Calculated properties

Compound  Symmetry  Method  Electrical resistivity at 300 K [μΩ-cm]
cubic V7Ge (vanadium germanide)  Pm-3  DFT (r2SCAN)  91.0